Calculations on an In atom (with a share of the trapped electrons; neighbours O at 2.13, 2.21, 2.32 and 2.35 Å; nearest metal Zn at 2.89 Å; 3.44 Å from the defect) at an O vacancy holding one H (charge -1; as H on metal; the missing O was bonded to 1 In, 1 Ga and 2 Zn; nearest metals Ga at 1.7 Å, Zn at 2.0 Å, Zn at 2.4 Å, In at 3.1 Å and Ga at 3.2 Å) in amorphous InGaZnO4 with HSE06 ΔSCF on r2SCAN geometries (remark: not checked against measurements; a learned potential made the glass; it may ionize in a larger cell; metals trap two of the electrons, and in HSE06 such forms are almost never as stable as charge +1; without the cell's charged background, about 0.2 eV higher per unit of positive charge) yield a XPS chemical shift ΔEb of the In 3d level relative to its mean in the defect-free film of -0.83 eV.